DFT results

At the PBEsol level, NaMg2AlSe2S2 [#42] shows a Se–neighbour distance averaged over the 4 closest atoms of 2.583 Å.

At the HSE12 level, CaLa2Ru (100) [#12] (12.6-Å-thick slab) shows a D(E) averaged from about 0.2 eV below to about 0.2 eV above EF of 0.437 states/eV per atom.

At the HSE06 level, BaPb2SrO4 [Cmmm] shows a computed band gap Eg of 1.02 eV.

At the LDA+U level, a Fe-for-vanadium substitution in SrV2O5 [#59] (1 out of 8) (remark: doubtful: the moment doesn't fit the electron count, so bands are partly filled on this k-mesh) shows a net spin magnetization integrated over the cell of 3.635 Bohr magnetons and a maximum site-projected spin moment of 3.978 Bohr magnetons.

At the HSEsol level, MgLa2 [#123] shows a computed band gap Eg of 0.00 eV.

According to EAM (force field), Ta4Pd (001) [#69] (11.1-Å-thick slab) has a surface energy per unit area of 1.96 J m⁻².

At the SevenNet-0 (machine-learned potential) level, BaPb5HfO8 [#71] (remark: doubtful: the cell and its end members may not have kept one structure) shows a mixing energy relative to Ba6HfO8 and Pb6HfO8 in the Fm-3m structure of -2.768 meV/atom.

According to r2SCAN+D3(BJ), a sheet of 4H-AgI [#186] (3-layer-thick film) has an ionization energy of 5.94 eV.

According to r2SCAN+D3(BJ), a sheet of VPt3S3Se5 [#8] (2-layer-thick film) has a maximum site-projected spin moment of 1.272 Bohr magnetons.

At the r²SCAN level, MoPbO4 [#109] shows a formation energy from the elements of -1.71 eV/atom. Measurements on MoPbO4 (wulfenite, I41/a) find a formation enthalpy of -1051.9 kJ/mol (298.15 K).

According to r²SCAN, a Cl-for-S substitution (site 1 of 3) in Ti3InS6 [#164] (1 out of 24) (remark: doubtful: it includes the strain energy of another functional's geometry) has an energy of substitution of -0.28 eV.

According to r²SCAN, In6As5P [#157] has a formation energy from the elements of -0.38 eV/atom.

According to r2SCAN+rVV10, a Ge-for-Fe substitution in LiLa2FeO6 [#148] (1 out of 4) (remark: not the ground state) has an energy of substitution of 0.32 eV.

At the PBEsol level, an Ir-for-Co substitution (site 2 of 3) in Co5Cu2Al7 [#123] (Ir doping level: 20%) shows a cell parameter a of 2.862 Å, a c of 20.58 Å, a doped-site bond distance d_avg, averaged over the 8 nearest neighbours of 2.566 Å and a change in cell volume per atom of 2.961 %.

At the HSE06 level, Sb substituting for Se (site 2 of 5) in Cd2Hg8S5Se5 [Cm] (20% Sb) shows a computed energy gap between occupied and unoccupied states of 0.000 eV.

At the LDA level, a Cl-for-O substitution (next to 1 Ta) in Ta2VO6 [#12] (1 out of 24) (remark: doubtful) shows a net spin magnetization integrated over the cell of 12.98 Bohr magnetons.